Calculated properties

compound	space group	system	theory	D(E) averaged from about 0.2 eV below to about 0.2 eV above E_F [states/eV per atom]
Sc5GaTe4	No. 87	at 0.5 GPa	DFT (LDA)	0.530